r2SCAN gives orthorhombic germanium selenide a temperature coefficient of the valence band edge at 300 K (fixed lattice) of 0.08 meV/K, a ZPR_v at fixed lattice constants of 23 meV and a phonon-induced shift of the valence band top at T = 300 K in a fixed cell of 36 meV. r2SCAN gives Hg3BeTe4 (I-42m) a temperature derivative of the conduction band minimum energy at 300 K without thermal expansion of 0.19 meV/K, a ZPR_c at fixed lattice constants of -4 meV and a conduction band edge shift at 300 K (fixed lattice) of 50 meV. r2SCAN gives SiN2 (Pa-3) a temperature coefficient of the valence band edge at 300 K (fixed lattice) of 0.08 meV/K, a ZPR_v at fixed lattice constants of 186 meV and a phonon-induced shift of the valence band top at T = 300 K in a fixed cell of 194 meV. r2SCAN gives SrTaF7 (P2_1/m) a temperature derivative of the conduction band minimum energy at 300 K without thermal expansion of -1.21 meV/K, a ZPR_c at fixed lattice constants of -726 meV and a conduction band edge shift at 300 K (fixed lattice) of -954 meV. r2SCAN predicts that boron nitride (F-43m) has a temperature derivative of the conduction band minimum energy at 300 K without thermal expansion of -0.07 meV/K, a ZPR_c at fixed lattice constants of -211 meV and a conduction band edge shift at 300 K (fixed lattice) of -217 meV. r2SCAN predicts that Cu2HgSiS4 (I-42m) has a temperature derivative of the conduction band minimum energy at 300 K without thermal expansion of -0.04 meV/K, a ZPR_c at fixed lattice constants of -26 meV and a conduction band edge shift at 300 K (fixed lattice) of -31 meV. r2SCAN predicts that Ag2AlBS4 (I-4) has a temperature coefficient of the valence band edge at 300 K (fixed lattice) of 0.14 meV/K, a ZPR_v at fixed lattice constants of 59 meV and a phonon-induced shift of the valence band top at T = 300 K in a fixed cell of 81 meV. r2SCAN predicts that magnesium hafnate (R3c) has a temperature coefficient of the valence band edge at 300 K (fixed lattice) of 0.47 meV/K, a ZPR_v at fixed lattice constants of 332 meV and a phonon-induced shift of the valence band top at T = 300 K in a fixed cell of 408 meV. r2SCAN predicts that germanium monoxide (Pca2_1) has a temperature derivative of the conduction band minimum energy at 300 K without thermal expansion of -0.45 meV/K, a ZPR_c at fixed lattice constants of -149 meV and a conduction band edge shift at 300 K (fixed lattice) of -239 meV. r2SCAN gives α-tellurium dioxide a temperature derivative of the conduction band minimum energy at 300 K without thermal expansion of -0.39 meV/K, a ZPR_c at fixed lattice constants of -183 meV and a conduction band edge shift at 300 K (fixed lattice) of -258 meV. r2SCAN predicts that InAlO3 (P6_3/mmc) has a temperature derivative of the conduction band minimum energy at 300 K without thermal expansion of -0.23 meV/K, a ZPR_c at fixed lattice constants of -153 meV and a conduction band edge shift at 300 K (fixed lattice) of -186 meV. r2SCAN gives Sr3AlO4F (I4/mcm) a temperature derivative of the conduction band minimum energy at 300 K without thermal expansion of -0.70 meV/K, a ZPR_c at fixed lattice constants of -216 meV and a conduction band edge shift at 300 K (fixed lattice) of -348 meV. r2SCAN gives 2H-WTe2 (P63/mmc) a temperature coefficient of the valence band edge at 300 K (fixed lattice) of 0.11 meV/K, a ZPR_v at fixed lattice constants of 8 meV and a phonon-induced shift of the valence band top at T = 300 K in a fixed cell of 34 meV. r2SCAN gives Ga4Sb3As (I-42m) a temperature derivative of the conduction band minimum energy at 300 K without thermal expansion of -0.08 meV/K, a ZPR_c at fixed lattice constants of -7 meV and a conduction band edge shift at 300 K (fixed lattice) of -25 meV. r2SCAN predicts that ε-indium sulfide has a temperature derivative of the conduction band minimum energy at 300 K without thermal expansion of -0.05 meV/K, a ZPR_c at fixed lattice constants of -31 meV and a conduction band edge shift at 300 K (fixed lattice) of -39 meV. r2SCAN predicts that CdZnTe2 (P-4m2) has a temperature derivative of the conduction band minimum energy at 300 K without thermal expansion of -0.14 meV/K, a ZPR_c at fixed lattice constants of -13 meV and a conduction band edge shift at 300 K (fixed lattice) of -49 meV. r2SCAN predicts that orthorhombic Ba2SiO4 (Pnma) has a temperature derivative of the conduction band minimum energy at 300 K without thermal expansion of -0.39 meV/K, a ZPR_c at fixed lattice constants of -174 meV and a conduction band edge shift at 300 K (fixed lattice) of -243 meV. r2SCAN gives beta-indium monoselenide a temperature coefficient of the valence band edge at 300 K (fixed lattice) of 0.08 meV/K, a ZPR_v at fixed lattice constants of 21 meV and a phonon-induced shift of the valence band top at T = 300 K in a fixed cell of 38 meV. r2SCAN predicts that SrZrO3 (Pnma) has a temperature coefficient of the valence band edge at 300 K (fixed lattice) of 0.39 meV/K, a ZPR_v at fixed lattice constants of 362 meV and a phonon-induced shift of the valence band top at T = 300 K in a fixed cell of 429 meV. r2SCAN predicts that Pd3P2S8 (P-3m1) has a temperature coefficient of the valence band edge at 300 K (fixed lattice) of 0.13 meV/K, a ZPR_v at fixed lattice constants of 29 meV and a phonon-induced shift of the valence band top at T = 300 K in a fixed cell of 58 meV. r2SCAN predicts that boron subphosphide (R-3m) has a temperature coefficient of the valence band edge at 300 K (fixed lattice) of 0.09 meV/K, a ZPR_v at fixed lattice constants of 79 meV and a phonon-induced shift of the valence band top at T = 300 K in a fixed cell of 89 meV. r2SCAN gives Hg3BeS4 (I-42m) a temperature coefficient of the valence band edge at 300 K (fixed lattice) of 0.06 meV/K, a ZPR_v at fixed lattice constants of 44 meV and a phonon-induced shift of the valence band top at T = 300 K in a fixed cell of 46 meV. r2SCAN predicts that Cu2Ga2Te3Se (C2) has a temperature coefficient of the valence band edge at 300 K (fixed lattice) of -0.03 meV/K, a ZPR_v at fixed lattice constants of 4 meV and a phonon-induced shift of the valence band top at T = 300 K in a fixed cell of -4 meV. r2SCAN predicts that 2H-tungsten diselenide has a temperature coefficient of the valence band edge at 300 K (fixed lattice) of 0.01 meV/K, a ZPR_v at fixed lattice constants of 3 meV and a phonon-induced shift of the valence band top at T = 300 K in a fixed cell of 3 meV. r2SCAN predicts that Cd2TeSe (P-4m2) has a temperature derivative of the conduction band minimum energy at 300 K without thermal expansion of -0.11 meV/K, a ZPR_c at fixed lattice constants of -14 meV and a conduction band edge shift at 300 K (fixed lattice) of -42 meV. r2SCAN predicts that LiSr3NbO6 (R-3c) has a temperature coefficient of the valence band edge at 300 K (fixed lattice) of 0.38 meV/K, a ZPR_v at fixed lattice constants of 327 meV and a phonon-induced shift of the valence band top at T = 300 K in a fixed cell of 380 meV. r2SCAN predicts that half-Heusler LiCdAs (F-43m) has a temperature coefficient of the valence band edge at 300 K (fixed lattice) of 0.00 meV/K, a ZPR_v at fixed lattice constants of 9 meV and a phonon-induced shift of the valence band top at T = 300 K in a fixed cell of 9 meV. r2SCAN gives Cs3MgH5 (I4/mcm) a temperature coefficient of the valence band edge at 300 K (fixed lattice) of 0.20 meV/K, a ZPR_v at fixed lattice constants of 220 meV and a phonon-induced shift of the valence band top at T = 300 K in a fixed cell of 247 meV. r2SCAN predicts that CuInGa4Se8 (P-42m) has a temperature coefficient of the valence band edge at 300 K (fixed lattice) of 0.22 meV/K, a ZPR_v at fixed lattice constants of 40 meV and a phonon-induced shift of the valence band top at T = 300 K in a fixed cell of 87 meV. r2SCAN predicts that chalcopyrite copper aluminum disulfide (I-42d) has a temperature derivative of the conduction band minimum energy at 300 K without thermal expansion of -0.26 meV/K, a ZPR_c at fixed lattice constants of -54 meV and a conduction band edge shift at 300 K (fixed lattice) of -107 meV. r2SCAN gives MgGa2SiN4 (I-42m) a temperature derivative of the conduction band minimum energy at 300 K without thermal expansion of -0.19 meV/K, a ZPR_c at fixed lattice constants of -122 meV and a conduction band edge shift at 300 K (fixed lattice) of -151 meV. r2SCAN gives Mg2FeH6 (Fm-3m) a temperature coefficient of the valence band edge at 300 K (fixed lattice) of 0.41 meV/K, a ZPR_v at fixed lattice constants of 352 meV and a phonon-induced shift of the valence band top at T = 300 K in a fixed cell of 412 meV.